- tetragonal La2MnAuN (space group P4/mmm): r2SCAN+rVV10 average DOS within approximately ±0.4 eV of the Fermi level 0.650 states/eV per atom, spin polarization around the Fermi energy -9.63 %, largest atomic spin magnetic moment 3.409 μ_B
- trigonal Y3Ir2NiAl3 (space group P31m), neutral vacant Ir site, 27-atom cell: HISS average DOS within approximately ±0.4 eV of the Fermi level 0.487 states/eV per atom
- Ca2Mg6Y (space group P6/mmm), neutral Ca-on-Mg antisite, 27-atom cell: OFR2 average DOS within approximately ±0.4 eV of the Fermi level 0.845 states/eV per atom
- A15 Nb3Ir, substitutional Lu impurity at the Nb site, 8.33% Lu: optB88-vdW average DOS within approximately ±0.4 eV of the Fermi level 0.756 states/eV per atom
- trigonal Sc7Hf2 (space group P-31m), substitutional Y impurity at the Sc site (next to 2 Hf and 10 Sc), 14.3% Y: DFT-r2SCAN average DOS within approximately ±0.4 eV of the Fermi level 1.462 states/eV per atom
- tetragonal Hf3TaRu2 (space group P4/mmm), substitutional W impurity at the Hf site (13-fold site), 1 in 12: r2SCAN+SOC average DOS within approximately ±0.4 eV of the Fermi level 0.568 states/eV per atom
- monoclinic Pt2Ni3CuAl6 (space group Cm), substitutional Ga impurity at the Pt site (next to 8 Al, 1 Cu, 4 Ni and 1 Pt), 1 in 6: DFT-PBEsol average DOS within approximately ±0.4 eV of the Fermi level 0.280 states/eV per atom
- monoclinic Ca2Ru3O8 (space group C2/m): DFT-HSE06 (remark: doubtful: the run may have ended in a false, metastable or unconverged electronic or spin state) average DOS within approximately ±0.4 eV of the Fermi level 0.054 states/eV per atom, spin polarization around the Fermi energy -97.72 %, largest atomic spin magnetic moment 0.649 μ_B
- rhombohedral CoTeS2 (space group R-3m), neutral Co on the S site, 28-atom cell: DFT-HSE06 average DOS within approximately ±0.4 eV of the Fermi level 0.219 states/eV per atom
- tetragonal Cr2FePt9 (space group P4/mmm), neutral Pt on the Fe site, 48-atom cell: mBEEF average DOS within approximately ±0.4 eV of the Fermi level 0.999 states/eV per atom, spin polarization around the Fermi energy 33.69 %, total spin moment ms of the cell 38.44 μ_B, largest atomic spin magnetic moment 3.581 μ_B
- tetragonal CaRu2BGe2 (space group P4/mmm), substitutional Cu impurity at the Ru site, 1 in 8: r2SCAN-L average DOS within approximately ±0.4 eV of the Fermi level 0.370 states/eV per atom
- trigonal discandium carbide (space group P-3m1): r2SCAN+D3(BJ) average DOS within approximately ±0.4 eV of the Fermi level 0.722 states/eV per atom